## MoRu2, (0001)-oriented film, ~13 Å thick, outermost Ru replaced by Ni
HSE12s results
computed band gap: 0.00 eV

## CsTeSe3(001) slab (space group P21/c), thickness t = 13.1 Å
HISS results
E_vac − E_VBM: 4.42 eV

## NbMo3S4Se4, Fe substituting for Mo (Fe_Mo) (next to 2 S and 4 Se) in a sheet, 11.1% Fe doping
hybrid DFT (HSE06) results
DOS near EF (about ±0.4 eV): 0.128 states/eV per atom

## Cd2HgSTe2 (space group I-4m2)
DFT (r2SCAN) results
computed widest gap in the density of states around EF: 0.367 eV
computed HOMO-LUMO energy gap ΔEHL: 0.367 eV

## AuAlS2 (space group P2/c)
DFT (PBEsol) results
speed of sound (shear waves, polycrystal): 2.366 km s⁻¹
θD from elastic constants: 298.4 K

## Zr3AlN, (110)-oriented film, film thickness ~10 Å
hybrid DFT (HSE06) results
DOS near EF (about ±0.2 eV): 0.576 states/eV per atom

## Zn6SSe5 (space group Pmm2), Cd substituting for Zn (site 3 of 4), 1 in 24
DFT (r2SCAN) results
unit-cell parameter a: 3.986 Å
length of lattice vector b: 11.98 Å
length of lattice vector c: 5.630 Å
average distance from the dopant site to its 4 nearest neighbors: 2.607 Å
atomic volume change ΔΩ/Ω0: 1.029 %

## Y7LuAsP3Te4 (space group C2), middle pair
hybrid DFT (HSE06) results
DOS near EF (about ±0.4 eV): 0.305 states/eV per atom